Simulation summary

RbAu3Si (R3m, No. 160), biaxial ε∥ = +0.5%, (11-20) plane | N12 | volume 23 Å³ per atom
ordered CdS0.25Se0.75 (R3m, No. 160), biaxial ε∥ = -2%, (0001) plane | r2SCAN | lowest optical phonon at the zone centre (negative if imaginary) 26.31 cm⁻¹
CsYTeSe (R3m, No. 160) | PBEsol | shear modulus (Hill average) 19.21 GPa | Young's modulus (Hill average) 48.40 GPa | elastic constant C11 55.96 GPa | elastic constant C12 20.85 GPa | elastic constant C13 20.36 GPa
BeZnSnSiAs4 (I-4, No. 82) | r²SCAN+D3(BJ) | hole mass (harmonic mean over directions) 0.173 m_e